Computed values

Compound; Symmetry; Functional; Result
Au5Pd6As; #71; DFT-r2SCAN; "minimum palladium–arsenic bond distance d_min 2.48 angstrom; minimum palladium–gold bond distance d_min 2.73 angstrom"
UBi3Cs3Se8; #166; r2SCAN+rVV10; "minimum uranium–selenium bond distance d_min 2.86 angstrom; minimum bismuth–selenium bond distance d_min 2.95 angstrom; minimum cesium–selenium bond distance d_min 3.57 angstrom"
AgPd5Y2; #139; DFT-r2SCAN; "minimum palladium–silver bond distance d_min 2.89 angstrom; nearest-neighbour Pd–Pd distance 2.89 angstrom; minimum yttrium–palladium bond distance d_min 2.89 angstrom"
NiRh3Se8; C2/m; r2SCAN+rVV10; "minimum nickel–selenium bond distance d_min 2.39 angstrom; minimum rhodium–selenium bond distance d_min 2.47 angstrom"
Mn7Sb10O18Br8; #2; r2SCAN+U+rVV10; "minimum antimony–oxygen bond distance d_min 1.94 angstrom; minimum manganese–oxygen bond distance d_min 1.99 angstrom; minimum manganese–bromine bond distance d_min 2.64 angstrom"
TcRb2Cl4F2; #12; r2SCAN+rVV10; "minimum technetium–fluorine bond distance d_min 1.94 angstrom; minimum technetium–chlorine bond distance d_min 2.36 angstrom; minimum rubidium–fluorine bond distance d_min 2.80 angstrom"
Al2Ga2ScCa; #164; DFT-r2SCAN; "minimum gallium–aluminum bond distance d_min 2.52 angstrom; minimum scandium–aluminum bond distance d_min 2.97 angstrom; minimum calcium–gallium bond distance d_min 3.21 angstrom"
OsLuO4; #2; DFT-r2SCAN; "minimum osmium–oxygen bond distance d_min 1.90 angstrom; minimum lutetium–oxygen bond distance d_min 2.13 angstrom"
FeCu2O4; #141; r2SCAN+U; "minimum copper–oxygen bond distance d_min 1.89 angstrom; minimum iron–oxygen bond distance d_min 1.89 angstrom"
AlGa2Ir2NiHf3; #38; DFT-r2SCAN; "minimum nickel–aluminum bond distance d_min 2.46 angstrom; minimum nickel–gallium bond distance d_min 2.48 angstrom; minimum iridium–aluminum bond distance d_min 2.70 angstrom; minimum hafnium–iridium bond distance d_min 2.74 angstrom"
Na3GdB2O6; #14; DFT-r2SCAN; "minimum boron–oxygen bond distance d_min 1.36 angstrom; minimum sodium–oxygen bond distance d_min 2.21 angstrom; minimum gadolinium–oxygen bond distance d_min 2.31 angstrom"
Al3Zr4Sc2N3; #15; DFT-r2SCAN; "minimum scandium–nitrogen bond distance d_min 2.23 angstrom; minimum zirconium–nitrogen bond distance d_min 2.24 angstrom; minimum zirconium–aluminum bond distance d_min 2.99 angstrom"
SrPtCl6; R-3m; r2SCAN+rVV10; "minimum platinum–chlorine bond distance d_min 2.32 angstrom; minimum strontium–chlorine bond distance d_min 3.06 angstrom"
AgY5Te4; #87; r2SCAN+rVV10; "minimum silver–yttrium bond distance d_min 2.89 angstrom; minimum yttrium–tellurium bond distance d_min 3.07 angstrom"
Ir2Cr; #62; DFT-r2SCAN; "minimum chromium–iridium bond distance d_min 2.63 angstrom; nearest-neighbour Ir–Ir distance 2.64 angstrom"
Ga2Ni3Yb; #191; DFT-r2SCAN; "minimum nickel–gallium bond distance d_min 2.41 angstrom; nearest-neighbour Ni–Ni distance 2.48 angstrom; minimum ytterbium–nickel bond distance d_min 2.76 angstrom; minimum ytterbium–gallium bond distance d_min 3.02 angstrom"